According to ωB97M-V/SMD//B3LYP-D4, the first transition state in the aqueous cleavage of the Sn-O bond of Sn(OH)3-OGa(OH)2(H2O) (a cluster model of an oxide of In, Ga, Zn or Sn, such as IGZO or ITO) by H2O2 (keeping its O-O bond) (3 further explicit waters, etchant at 1 mol/L, a path on which the metal first binds the new group; at this point: Sn-O forms) has a WBI(Sn–O_leaving) of 0.39 and an IAO-derived partial atomic charge on the O being displaced of -0.83 e.

According to rev-vdW-DF2, the band of the antisymmetric deformation of CH3 bonded to C (2 modes per cell) at the reacting site after the step EtSH → SEt* + H* (EtSH dissociates at a bond to H) on bare (0001)-oriented Co (computational cell 0.8 nm² in area) (remark: not checked against measurements; the product may have lower forms) has an infrared band strength per cell for out-of-plane polarisation of 2.9 km/mol.